{"formula": "Rb2Au2Se3S", "sg": "Amm2", "xc": "PET-OMat-S (machine-learned potential)", "atomic volume [Å³/atom]": 30.6}